Computed values

We ran r²SCAN on La4IrPt2 (C2/m) and found that its optical absorption per unit volume of a small spherical particle in water between 400 and 700 nm is 17 μm²/μm³ and its optical absorption per unit volume of a small spherical particle in water between 700 and 1350 nm is 6.8 μm²/μm³. We ran r²SCAN on AuPd3Y2Ge4 (P-4m2, #115) and found that its optical absorption per unit volume of a small spherical particle in water between 400 and 700 nm is 22 μm²/μm³ and its optical absorption per unit volume of a small spherical particle in water between 700 and 1350 nm is 6.0 μm²/μm³. We ran r²SCAN on CuCa2 (Pnma, #62) and found that its optical absorption per unit volume of a small spherical particle in water between 400 and 700 nm is 49 μm²/μm³ and its optical absorption per unit volume of a small spherical particle in water between 700 and 1350 nm is 5.1 μm²/μm³. We ran r2SCAN+rVV10 on La4C2S (R-3m, #166) and found that its optical absorption per unit volume of a small spherical particle in water between 400 and 700 nm is 20 μm²/μm³ and its optical absorption per unit volume of a small spherical particle in water between 700 and 1350 nm is 8.2 μm²/μm³. When Ga3RuHf2 (P6_3/mmc, #194) is calculated with r²SCAN, the optical absorption per unit volume of a small spherical particle in water between 400 and 700 nm is 12 μm²/μm³ and the optical absorption per unit volume of a small spherical particle in water between 700 and 1350 nm is 4.1 μm²/μm³. We ran r²SCAN on CaLaB12 (P4/mmm) and found that its optical absorption per unit volume of a small spherical particle in water between 400 and 700 nm is 6.1 μm²/μm³ and its optical absorption per unit volume of a small spherical particle in water between 700 and 1350 nm is 20 μm²/μm³. When InAuPt2Mg2La3 (Amm2, #38) is calculated with r²SCAN, the optical absorption per unit volume of a small spherical particle in water between 400 and 700 nm is 21 μm²/μm³ and the optical absorption per unit volume of a small spherical particle in water between 700 and 1350 nm is 5.7 μm²/μm³. We ran r²SCAN on Ir2MnHf4 (R-3m, #166) and found that its optical absorption per unit volume of a small spherical particle in water between 400 and 700 nm is 11 μm²/μm³ and its optical absorption per unit volume of a small spherical particle in water between 700 and 1350 nm is 6.4 μm²/μm³. When AlRhCoHf (F-43m, #216) is calculated with r²SCAN, the optical absorption per unit volume of a small spherical particle in water between 400 and 700 nm is 11 μm²/μm³ and the optical absorption per unit volume of a small spherical particle in water between 700 and 1350 nm is 6.1 μm²/μm³. When La2MgGa7 (P-4m2) is calculated with r²SCAN, the optical absorption per unit volume of a small spherical particle in water between 400 and 700 nm is 11 μm²/μm³ and the optical absorption per unit volume of a small spherical particle in water between 700 and 1350 nm is 4.5 μm²/μm³. When Pt4Pd4Mg (I4/mmm, #139) is calculated with r²SCAN, the optical absorption per unit volume of a small spherical particle in water between 400 and 700 nm is 15 μm²/μm³ and the optical absorption per unit volume of a small spherical particle in water between 700 and 1350 nm is 2.4 μm²/μm³. When InNi4Y2Ge3 (P-4m2, #115) is calculated with r²SCAN, the optical absorption per unit volume of a small spherical particle in water between 400 and 700 nm is 22 μm²/μm³ and the optical absorption per unit volume of a small spherical particle in water between 700 and 1350 nm is 7.6 μm²/μm³. When GaNi3Ta2 (P6_3/mmc, #194) is calculated with r²SCAN, the optical absorption per unit volume of a small spherical particle in water between 400 and 700 nm is 13 μm²/μm³ and the optical absorption per unit volume of a small spherical particle in water between 700 and 1350 nm is 4.2 μm²/μm³. We ran r²SCAN on In2AgCu (Amm2, #38) and found that its optical absorption per unit volume of a small spherical particle in water between 400 and 700 nm is 9.9 μm²/μm³ and its optical absorption per unit volume of a small spherical particle in water between 700 and 1350 nm is 2.3 μm²/μm³. When Bi2Ag4Sr (R-3m, #166) is calculated with r²SCAN, the optical absorption per unit volume of a small spherical particle in water between 400 and 700 nm is 13 μm²/μm³ and the optical absorption per unit volume of a small spherical particle in water between 700 and 1350 nm is 3.0 μm²/μm³. When Cu6Mg6La (Immm, #71) is calculated with r²SCAN, the optical absorption per unit volume of a small spherical particle in water between 400 and 700 nm is 24 μm²/μm³ and the optical absorption per unit volume of a small spherical particle in water between 700 and 1350 nm is 2.7 μm²/μm³. When Ga3InBa (I4mm, #107) is calculated with r²SCAN, the optical absorption per unit volume of a small spherical particle in water between 400 and 700 nm is 12 μm²/μm³ and the optical absorption per unit volume of a small spherical particle in water between 700 and 1350 nm is 4.7 μm²/μm³. We ran r²SCAN on MgGeP (R-3m, #166) and found that its optical absorption per unit volume of a small spherical particle in water between 400 and 700 nm is 5.2 μm²/μm³ and its optical absorption per unit volume of a small spherical particle in water between 700 and 1350 nm is 5.9 μm²/μm³. We ran r²SCAN on Al2PdV (P4/mmm, #123) and found that its optical absorption per unit volume of a small spherical particle in water between 400 and 700 nm is 13 μm²/μm³ and its optical absorption per unit volume of a small spherical particle in water between 700 and 1350 nm is 3.6 μm²/μm³. We ran r²SCAN on Y4N3F (Cmmm) and found that its optical absorption per unit volume of a small spherical particle in water between 400 and 700 nm is 36 μm²/μm³ and its optical absorption per unit volume of a small spherical particle in water between 700 and 1350 nm is 12 μm²/μm³. When Al3CuNi2Hf3 (P-62m, #189) is calculated with r²SCAN, the optical absorption per unit volume of a small spherical particle in water between 400 and 700 nm is 12 μm²/μm³ and the optical absorption per unit volume of a small spherical particle in water between 700 and 1350 nm is 4.1 μm²/μm³. When ZnPdMg (Imma, #74) is calculated with r²SCAN, the optical absorption per unit volume of a small spherical particle in water between 400 and 700 nm is 23 μm²/μm³ and the optical absorption per unit volume of a small spherical particle in water between 700 and 1350 nm is 4.1 μm²/μm³. When Zn2Cu9La (I4_1/amd, #141) is calculated with r²SCAN, the optical absorption per unit volume of a small spherical particle in water between 400 and 700 nm is 21 μm²/μm³ and the optical absorption per unit volume of a small spherical particle in water between 700 and 1350 nm is 2.3 μm²/μm³. When Ga4Pt3PdY2 (P-4m2, #115) is calculated with r²SCAN, the optical absorption per unit volume of a small spherical particle in water between 400 and 700 nm is 24 μm²/μm³ and the optical absorption per unit volume of a small spherical particle in water between 700 and 1350 nm is 4.9 μm²/μm³.